{"compound": "Al3Sc", "space_group": "No. 221", "system": "randomly distributed P_Al substitutional defects, concentration 16% on the aluminum sublattice, 12.0 per 100 sites overall", "method": "LDA on PBEsol geometries", "density of states at the Fermi level [states/(eV atom)]": 0.40}